Calculated properties

Calculations on Y₃Al₃Cr₂O₁₂ (Ia3̄d, no. 230) with r2SCAN meta-GGA yield an exothermicity of the reaction with ice of 0.12 eV per molecule and a first-step mass uptake from ice of 2.8 %.